Zr(NEtMe)4 adsorbed on TiN(111), with a full layer of O in the places of the next N (coverage 0.68 per nm², intact) was studied in vdW-DF2 (remark: not checked against measurements; an idealized termination; a bond of the surface opens), where its binding energy to the surface (negative if bound) equals -2.45 eV. Within rev-vdW-DF2, atomic Cl on B-precovered Mo(110) (23.2 B/nm²) (1.12 nm² surface supercell) (remark: this method missed its lab check on clean surfaces) is found to have a ΔE_ads (negative for stable adsorption) of -3.32 eV and an adsorption energy penalty vs. the clean surface (positive = weaker binding) of 1.10 eV. Within r2SCAN+rVV10//rev-vdW-DF2, CH3CH2CHCH2* on Rh(111) (remark: the same calculation in rev-vdW-DF2 missed its lab check; the slab's lower magnetic state isn't used) is found to have a ΔE_ads (negative for stable adsorption) of -1.69 eV and an E_form using CH4 gas and H2 gas as references of 2.20 eV. CoCp(CO)2 adsorbed on Si0.5Ge0.5(100)-(2×1), with one Cl on each dimer atom (coverage 0.82 per nm², intact) was studied in ωB97M-V//r2SCAN+rVV10 (remark: not checked against measurements; one random arrangement of the alloy), where its binding energy to the surface (negative if bound) equals -0.47 eV. Within r2SCAN+rVV10, TiF4 on an a-Al2O3 surface with an OH density of 7.2 nm⁻² (molecular adsorption, coverage 0.90 nm⁻²) (remark: not checked against measurements; partly dissociated, with a bond stretched by over 18%; one small patch, and a learned potential made the glass; the surface is metastable, as it has a lower form; a bond of the surface opens) is found to have a binding energy to the surface (negative if bound) of -1.87 eV. Within r2SCAN+rVV10, SiH2(NEt2)2 adsorbed on bare monoclinic HfO2(-111) (molecular adsorption, coverage 0.57 nm⁻²) (remark: not checked against measurements) is found to have a binding energy to the surface (negative if bound) of -2.12 eV. Within ωB97M-V//r2SCAN+rVV10, HF(ads) on β-Si3N4(0001), surface termination 6.0 NH2/nm² + 6.0 NH/nm² (molecular adsorption, coverage 0.67 nm⁻²) (remark: not checked against measurements) is found to have a binding energy to the surface (negative if bound) of -0.67 eV. Within optB88-vdW//rev-vdW-DF2, Cu(acac)2 adsorbed on Al-terminated θ-CuAl2(001) precovered with 3.8 CH3 per nm² (1.83 nm² cell, acac: acetylacetonate) (remark: the same calculation in rev-vdW-DF2 missed its lab check on clean surfaces; the surface itself rearranges; it may split as it lands; the search may have missed a lower arrangement of the layer) is found to have a ΔE_ads (negative for stable adsorption) of -4.83 eV. Within RPBE//rev-vdW-DF2, the cyclic adsorbate CH(SiCl3)CHCHCHCH on the silicon-terminated (011) facet of RhSi (MnP-type phase, lattice constants b < a < c) (remark: the same calculation in rev-vdW-DF2 missed its lab check) is found to have a ΔE_ads (negative for stable adsorption) of -0.47 eV and a reaction energy of formation from gaseous HCl, SiH4, CH4 and H2 of 4.04 eV. H2O* on Ru(10-15) was studied in r2SCAN+rVV10//rev-vdW-DF2 (remark: the same calculation in rev-vdW-DF2 missed its lab check), where its ΔE_ads (negative for stable adsorption) equals -1.00 eV. Within rev-vdW-DF2//r2SCAN+rVV10, AlMe3 adsorbed on α-cristobalite SiO2(101) with 4.9 NH2 per nm² (molecular adsorption, coverage 0.61 nm⁻²) (remark: not checked against measurements; counts from the monomer, though the vapour can be largely dimers; the surface is metastable, as it has a lower form) is found to have a binding energy to the surface (negative if bound) of -1.36 eV. Within RPBE//rev-vdW-DF2, N2 on Ir(111) with 7.8 preadsorbed NH per nm² (1.03 nm² surface supercell) (remark: the same calculation in rev-vdW-DF2 missed its lab check on clean surfaces; the layer rearranges into a higher form than its reference, and a lower one may exist) is found to have a ΔE_ads (negative for stable adsorption) of 0.16 eV and an adsorption energy penalty vs. the clean surface (positive = weaker binding) of 0.34 eV. Within ωB97M-V//r2SCAN+rVV10, CH4 adsorbate on a substrate-free WSe2 monolayer (molecular adsorption, coverage 0.66 nm⁻²) (remark: not checked against measurements) is found to have a binding energy to the surface (negative if bound) of -0.14 eV. acetic acid adsorbed on Si(111), with one CH3 on each top Si atom (molecular adsorption, coverage 0.87 nm⁻²) was studied in ωB97M-V//r2SCAN+rVV10 (remark: not checked against measurements), where its binding energy to the surface (negative if bound) equals -0.28 eV. Within rev-vdW-DF2//r2SCAN+rVV10, NO adsorbed on a free sheet of graphene (coverage 0.77 per nm², intact) (remark: not checked against measurements) is found to have a binding energy to the surface (negative if bound) of -0.14 eV. CH3CH(CH3)NH2 adsorbed on Ni/Si-terminated NiSi(111) was studied in optB88-vdW//rev-vdW-DF2 (remark: the same calculation in rev-vdW-DF2 missed its lab check), where its ΔE_ads (negative for stable adsorption) equals -1.59 eV and its formation energy taking CH4(g), NH3(g) and H2(g) as reference states equals 0.49 eV.